Calculations on a gallium vacancy near the interface of HfO₂ with the (110) surface of GaAs (interface 2 (lower GaAs (110) vs HfO₂), 5.0 Å into GaAs, site with 4 As bonds) with DFT-HSE06 (remark: one site in one model; a metastable level; the defect moves or rebonds away from this site; this method missed its lab check; includes rebonding) yield a vertical level above valence band of GaAs (charge +3 to +2) of 0.67 eV, a relaxation energy after the vertical transition (charge +3 to +2) of 0.46 eV, a vertical level above valence band of GaAs (charge +2 to +3) of -0.49 eV, a relaxation energy after the vertical transition (charge +2 to +3) of 0.71 eV and a mass-weighted displacement ΔQ between the charge states (+3/+2) of 28.7 amu^½ Å.